With r²SCAN+rVV10//rev-vdW-DF2, we obtain for N(CH3)2 adlayer on Si-terminated TaSi2(10-12) (1.53 nm² surface supercell) (remark: not checked against measurements; the surface itself rearranges; a forced packing, past saturation) an adlayer formation energy per adsorbate at 6.5 nm⁻², from CH4(g), NH3(g) and H2(g) of 2.05 eV.
Calculations on atomic F adlayer on Ru(0001) (1.02 nm² surface supercell) with rev-vdW-DF2 (remark: a forced packing, past saturation) yield an adsorbate formation energy averaged over the layer, 23.6 nm⁻², with the chemical potential set by F2(g) of -1.54 eV.
With r²SCAN+rVV10//rev-vdW-DF2, we obtain for atomic H adlayer on Mo(111) (1.2 nm² surface supercell) an adsorbate formation energy averaged over the layer, 0.8 nm⁻², with the chemical potential set by H2(g) of -0.68 eV, an adsorbate formation energy averaged over the layer, 2.5 nm⁻², with the chemical potential set by H2(g) of -0.71 eV, an adsorbate formation energy averaged over the layer, 5.8 nm⁻², with the chemical potential set by H2(g) of -0.73 eV, an adsorbate formation energy averaged over the layer, 8.3 nm⁻², with the chemical potential set by H2(g) of -0.68 eV, an adsorbate formation energy averaged over the layer, 11.6 nm⁻², with the chemical potential set by H2(g) of -0.65 eV and an adsorbate formation energy averaged over the layer, 14.1 nm⁻², with the chemical potential set by H2(g) of -0.61 eV.
Calculations on carbon adatom layer on the CoSi2(110) surface exposing both cobalt and silicon (1.21 nm² surface supercell) with RPBE//rev-vdW-DF2 (remark: not checked against measurements; the surface itself rearranges; lies above a mixture of thinner and denser layers in rev-vdW-DF2) yield an E_f per adsorbate at 4.9 nm⁻² (average, referenced to CH4(g) and H2(g)) of 2.76 eV.
Calculations on Ti-adsorbed γ-TiAl(110), Al-terminated (1.37 nm² surface supercell) with rev-vdW-DF2 (remark: not checked against measurements) yield a mean formation energy per adsorbate under Ti-rich conditions (μ_Ti of the bulk solid) at 0.7 nm⁻² of 0.58 eV, a mean formation energy per adsorbate under Ti-rich conditions (μ_Ti of the bulk solid) at 17.5 nm⁻² of 0.12 eV and a mean formation energy per adsorbate under Ti-rich conditions (μ_Ti of the bulk solid) at 19.0 nm⁻² of 0.14 eV.
Calculations on Al(CH3) adsorbed on Cu(111) (0.9 nm² surface supercell) with r²SCAN+rVV10//rev-vdW-DF2 (remark: not checked against measurements; the surface itself rearranges; at best metastable in rev-vdW-DF2) yield a ΔEf per adsorbate at 12.2 nm^-2 vs. Al(s), CH4(g), H2(g), mean of 0.53 eV.
With RPBE//rev-vdW-DF2, we obtain for Mo5Si3(110)-Si surface carrying an atomic Br adlayer (1.01 nm² surface supercell) (remark: not checked against measurements; the surface itself rearranges; at best metastable in rev-vdW-DF2) an adsorbate formation energy averaged over the layer, 10.9 nm⁻², with the chemical potential set by Br2(g) of -0.50 eV.
With rev-vdW-DF2, we obtain for the CH3C/MoSi2(110) adlayer (tetragonal, Mo/Si-terminated substrate) (1.25 nm² surface supercell) (remark: not checked against measurements; the surface itself rearranges) an E_f per adsorbate at 8.8 nm⁻² (average, referenced to CH4(g) and H2(g)) of 2.08 eV, an E_f per adsorbate at 9.6 nm⁻² (average, referenced to CH4(g) and H2(g)) of 2.22 eV and an E_f per adsorbate at 10.4 nm⁻² (average, referenced to CH4(g) and H2(g)) of 2.35 eV.
Calculations on Al(CH3) adlayer on the Al/Ni-terminated NiAl(110) surface (0.94 nm² surface supercell) with RPBE//rev-vdW-DF2 (remark: not checked against measurements; the surface itself rearranges) yield a ΔEf per adsorbate at 10.7 nm^-2 vs. Al(s), CH4(g), H2(g), mean of 0.82 eV.
Calculations on C/ScSi(010) (adatom layer, Sc/Si-terminated surface, c < a < b) (1.16 nm² surface supercell) with RPBE//rev-vdW-DF2 (remark: not checked against measurements; the surface itself rearranges; lies above a mixture of thinner and denser layers in rev-vdW-DF2) yield an E_f per adsorbate at 6.9 nm⁻² (average, referenced to CH4(g) and H2(g)) of 2.52 eV and an E_f per adsorbate at 8.6 nm⁻² (average, referenced to CH4(g) and H2(g)) of 2.45 eV.
Calculations on an adlayer of NH on Si-terminated IrSi(011) (axes b < a < c) (1.57 nm² cell) with r²SCAN+rVV10//rev-vdW-DF2 (remark: not checked against measurements; the surface itself rearranges; lies above a mixture of thinner and denser layers in rev-vdW-DF2) yield an E_f per adsorbate at 12.7 nm⁻² (average, referenced to NH3(g) and H2(g)) of 0.38 eV, an E_f per adsorbate at 14.0 nm⁻² (average, referenced to NH3(g) and H2(g)) of 0.52 eV and an E_f per adsorbate at 14.6 nm⁻² (average, referenced to NH3(g) and H2(g)) of 0.59 eV.
With RPBE//rev-vdW-DF2, we obtain for an adlayer of NH on Al/Sc-terminated Al3Sc(111) (1.16 nm² cell) (remark: not checked against measurements; the surface itself rearranges) an E_f per adsorbate at 13.8 nm⁻² (average, referenced to NH3(g) and H2(g)) of -0.47 eV.
With RPBE//rev-vdW-DF2, we obtain for atomic H adlayer on W(110) (1.14 nm² surface supercell) an adsorbate formation energy averaged over the layer, 16.7 nm⁻², with the chemical potential set by H2(g) of -0.53 eV, an adsorbate formation energy averaged over the layer, 22.0 nm⁻², with the chemical potential set by H2(g) of -0.38 eV and an adsorbate formation energy averaged over the layer, 23.7 nm⁻², with the chemical potential set by H2(g) of -0.32 eV.
With rev-vdW-DF2, we obtain for CHC adlayer on Si-terminated C54-TiSi2(111) (1.36 nm² surface supercell) (remark: not checked against measurements) an E_f per adsorbate at 0.7 nm⁻² (average, referenced to CH4(g) and H2(g)) of 2.88 eV and an E_f per adsorbate at 2.9 nm⁻² (average, referenced to CH4(g) and H2(g)) of 2.90 eV.
Calculations on NH2 adlayer on Si-terminated NbSi2(10-12) (1.53 nm² surface supercell) with r²SCAN+rVV10//rev-vdW-DF2 (remark: not checked against measurements) yield an E_f per adsorbate at 0.7 nm⁻² (average, referenced to NH3(g) and H2(g)) of -1.39 eV, an E_f per adsorbate at 2.0 nm⁻² (average, referenced to NH3(g) and H2(g)) of -1.34 eV, an E_f per adsorbate at 3.9 nm⁻² (average, referenced to NH3(g) and H2(g)) of -1.16 eV and an E_f per adsorbate at 5.9 nm⁻² (average, referenced to NH3(g) and H2(g)) of -0.96 eV.
With r²SCAN+rVV10//rev-vdW-DF2, we obtain for CH3O adlayer on the Co/Si-terminated CoSi(100) surface (1.17 nm² surface supercell) (remark: not checked against measurements; the surface itself rearranges; at best metastable in rev-vdW-DF2; the energy of spin polarization is rev-vdW-DF2's; may be far too high, as forms that rebuild the surface were set aside; the slab's lower magnetic state isn't used) an adlayer formation energy per adsorbate at 12.8 nm⁻², from CH4(g), H2O(g) and H2(g) of 1.41 eV.
With RPBE//rev-vdW-DF2, we obtain for a CHC adlayer on the Si-terminated PtSi(011) surface (axes b < a < c) (1.58 nm² surface supercell) (remark: not checked against measurements) an E_f per adsorbate at 0.6 nm⁻² (average, referenced to CH4(g) and H2(g)) of 3.81 eV, an E_f per adsorbate at 2.5 nm⁻² (average, referenced to CH4(g) and H2(g)) of 3.82 eV, an E_f per adsorbate at 5.1 nm⁻² (average, referenced to CH4(g) and H2(g)) of 3.84 eV and an E_f per adsorbate at 6.3 nm⁻² (average, referenced to CH4(g) and H2(g)) of 4.15 eV.
With rev-vdW-DF2, we obtain for adsorbed OH on the Al-terminated (001) surface of θ-CuAl2 (1.46 nm² surface supercell) (remark: not checked against measurements; the surface itself rearranges; lies above a mixture of thinner and denser layers in rev-vdW-DF2) an E_f per adsorbate at 5.5 nm⁻² (average, referenced to H2O(g) and H2(g)) of -1.50 eV and an E_f per adsorbate at 8.2 nm⁻² (average, referenced to H2O(g) and H2(g)) of -1.58 eV.
With RPBE//rev-vdW-DF2, we obtain for a layer of CH3O adsorbed on the (001) face of beta-Mo2N terminated by both molybdenum and nitrogen (1.08 nm² surface supercell) (remark: not checked against measurements) an adlayer formation energy per adsorbate at 0.9 nm⁻², from CH4(g), H2O(g) and H2(g) of 0.67 eV, an adlayer formation energy per adsorbate at 2.8 nm⁻², from CH4(g), H2O(g) and H2(g) of 0.82 eV, an adlayer formation energy per adsorbate at 4.6 nm⁻², from CH4(g), H2O(g) and H2(g) of 0.80 eV, an adlayer formation energy per adsorbate at 5.6 nm⁻², from CH4(g), H2O(g) and H2(g) of 0.80 eV, an adlayer formation energy per adsorbate at 7.4 nm⁻², from CH4(g), H2O(g) and H2(g) of 0.88 eV and an adlayer formation energy per adsorbate at 8.3 nm⁻², from CH4(g), H2O(g) and H2(g) of 0.93 eV.
With r²SCAN+rVV10//rev-vdW-DF2, we obtain for phosphorus adatom layer on the CoAl(110) surface exposing both aluminum and cobalt (0.91 nm² surface supercell) (remark: not checked against measurements; the slab's lower magnetic state isn't used) an E_f per adsorbate at 1.1 nm⁻² (average, referenced to PH3(g) and H2(g)) of -1.69 eV, an E_f per adsorbate at 4.4 nm⁻² (average, referenced to PH3(g) and H2(g)) of -1.67 eV, an E_f per adsorbate at 11.0 nm⁻² (average, referenced to PH3(g) and H2(g)) of -1.12 eV, an E_f per adsorbate at 13.2 nm⁻² (average, referenced to PH3(g) and H2(g)) of -1.04 eV, an E_f per adsorbate at 15.4 nm⁻² (average, referenced to PH3(g) and H2(g)) of -0.91 eV and an E_f per adsorbate at 17.6 nm⁻² (average, referenced to PH3(g) and H2(g)) of -0.81 eV.
Calculations on adsorbed CN on the Ru/Si-terminated (110) surface of CsCl-type RuSi (0.97 nm² surface supercell) with r²SCAN+rVV10//rev-vdW-DF2 (remark: not checked against measurements; the surface itself rearranges) yield an adlayer formation energy per adsorbate at 8.2 nm⁻², from CH4(g), NH3(g) and H2(g) of 3.13 eV.
With rev-vdW-DF2, we obtain for an adlayer of dmap on Si-terminated NiSi2(111) (1.54 nm² cell, dmap: 1-dimethylamino-2-propoxide) (remark: not checked against measurements) an adlayer energy of formation normalised per adsorbate, 4.6 adsorbates per nm², reference gases CH4, H2O, NH3 and H2 of 3.63 eV.
With r²SCAN+rVV10//rev-vdW-DF2, we obtain for atomic N adlayer on Rh(211) (1.07 nm² surface supercell) (remark: the surface itself rearranges; the slab's lower magnetic state isn't used) an adsorbate formation energy averaged over the layer, 9.4 nm⁻², with the chemical potential set by N2(g) of -0.18 eV, an adsorbate formation energy averaged over the layer, 13.1 nm⁻², with the chemical potential set by N2(g) of 0.22 eV and an adsorbate formation energy averaged over the layer, 18.7 nm⁻², with the chemical potential set by N2(g) of 0.68 eV.
Calculations on an adlayer of atomic I on Co(0001) (0.85 nm² cell) with RPBE//rev-vdW-DF2 (remark: not checked against measurements) yield an adsorbate formation energy averaged over the layer, 8.2 nm⁻², with the chemical potential set by I2(g) of -0.88 eV.
With r²SCAN+rVV10//rev-vdW-DF2, we obtain for CH adsorbed on Ir(211) (1.09 nm² surface supercell) (remark: lies above a mixture of thinner and denser layers in rev-vdW-DF2) an E_f per adsorbate at 13.7 nm⁻² (average, referenced to CH4(g) and H2(g)) of 1.19 eV.
Calculations on Si-terminated HfSi(210) (lattice parameters b < c < a) covered with atomic iodine (1.07 nm² surface supercell) with rev-vdW-DF2 (remark: not checked against measurements; at best metastable in rev-vdW-DF2) yield an adsorbate formation energy averaged over the layer, 8.4 nm⁻², with the chemical potential set by I2(g) of -1.23 eV.
Calculations on Al3Ti(110)-Al surface carrying an atomic O adlayer (1.4 nm² surface supercell) with RPBE//rev-vdW-DF2 (remark: not checked against measurements; the surface itself rearranges; lies above a mixture of thinner and denser layers in rev-vdW-DF2; may be far too high, as forms that rebuild the surface were set aside) yield an adsorbate formation energy averaged over the layer, 12.9 nm⁻², with the chemical potential set by O2(g) of -3.82 eV, an adsorbate formation energy averaged over the layer, 15.0 nm⁻², with the chemical potential set by O2(g) of -3.83 eV and an adsorbate formation energy averaged over the layer, 17.1 nm⁻², with the chemical potential set by O2(g) of -3.83 eV.
With r²SCAN+rVV10//rev-vdW-DF2, we obtain for an adlayer of atomic Cl on Pt(111) (1.29 nm² cell) an adsorbate formation energy averaged over the layer, 0.8 nm⁻², with the chemical potential set by Cl2(g) of -1.83 eV, an adsorbate formation energy averaged over the layer, 3.1 nm⁻², with the chemical potential set by Cl2(g) of -1.68 eV, an adsorbate formation energy averaged over the layer, 4.7 nm⁻², with the chemical potential set by Cl2(g) of -1.61 eV, an adsorbate formation energy averaged over the layer, 6.2 nm⁻², with the chemical potential set by Cl2(g) of -1.57 eV, an adsorbate formation energy averaged over the layer, 7.8 nm⁻², with the chemical potential set by Cl2(g) of -1.48 eV and an adsorbate formation energy averaged over the layer, 9.3 nm⁻², with the chemical potential set by Cl2(g) of -1.35 eV.
With optB88-vdW//rev-vdW-DF2, we obtain for an adlayer of atomic Si on Ni(111) (0.85 nm² cell) (remark: not checked against measurements) an E_f per adsorbate at 1.2 nm⁻² (average, referenced to SiH4(g) and H2(g)) of -0.76 eV, an E_f per adsorbate at 11.8 nm⁻² (average, referenced to SiH4(g) and H2(g)) of -0.86 eV, an E_f per adsorbate at 13.0 nm⁻² (average, referenced to SiH4(g) and H2(g)) of -0.81 eV, an E_f per adsorbate at 14.2 nm⁻² (average, referenced to SiH4(g) and H2(g)) of -0.78 eV and an E_f per adsorbate at 18.9 nm⁻² (average, referenced to SiH4(g) and H2(g)) of -0.33 eV.
Calculations on a layer of atomically adsorbed phosphorus on the (010) face of NiSi terminated by Ni and Si (indexed with b < a < c) (1.16 nm² surface supercell) with rev-vdW-DF2 (remark: not checked against measurements) yield an E_f per adsorbate at 0.9 nm⁻² (average, referenced to PH3(g) and H2(g)) of -1.43 eV, an E_f per adsorbate at 3.5 nm⁻² (average, referenced to PH3(g) and H2(g)) of -1.43 eV, an E_f per adsorbate at 5.2 nm⁻² (average, referenced to PH3(g) and H2(g)) of -1.21 eV, an E_f per adsorbate at 6.9 nm⁻² (average, referenced to PH3(g) and H2(g)) of -1.05 eV, an E_f per adsorbate at 10.4 nm⁻² (average, referenced to PH3(g) and H2(g)) of -0.81 eV and an E_f per adsorbate at 13.9 nm⁻² (average, referenced to PH3(g) and H2(g)) of -0.67 eV.
Calculations on NH2/t-WSi2(112), Si-terminated surface (1.24 nm² surface supercell) with r²SCAN+rVV10//rev-vdW-DF2 (remark: not checked against measurements; the surface itself rearranges) yield an E_f per adsorbate at 4.8 nm⁻² (average, referenced to NH3(g) and H2(g)) of -1.02 eV, an E_f per adsorbate at 6.4 nm⁻² (average, referenced to NH3(g) and H2(g)) of -0.97 eV, an E_f per adsorbate at 7.2 nm⁻² (average, referenced to NH3(g) and H2(g)) of -0.93 eV, an E_f per adsorbate at 9.6 nm⁻² (average, referenced to NH3(g) and H2(g)) of -0.81 eV, an E_f per adsorbate at 11.3 nm⁻² (average, referenced to NH3(g) and H2(g)) of -0.73 eV and an E_f per adsorbate at 12.9 nm⁻² (average, referenced to NH3(g) and H2(g)) of -0.62 eV.
With rev-vdW-DF2, we obtain for Al(CH3) adlayer on Al-terminated Al3Ta(110) (1.4 nm² surface supercell) (remark: not checked against measurements) a ΔEf per adsorbate at 0.7 nm^-2 vs. Al(s), CH4(g), H2(g), mean of 0.64 eV, a ΔEf per adsorbate at 5.7 nm^-2 vs. Al(s), CH4(g), H2(g), mean of 0.21 eV, a ΔEf per adsorbate at 8.6 nm^-2 vs. Al(s), CH4(g), H2(g), mean of 0.20 eV, a ΔEf per adsorbate at 9.3 nm^-2 vs. Al(s), CH4(g), H2(g), mean of 0.28 eV, a ΔEf per adsorbate at 10.0 nm^-2 vs. Al(s), CH4(g), H2(g), mean of 0.38 eV and a ΔEf per adsorbate at 11.5 nm^-2 vs. Al(s), CH4(g), H2(g), mean of 0.59 eV.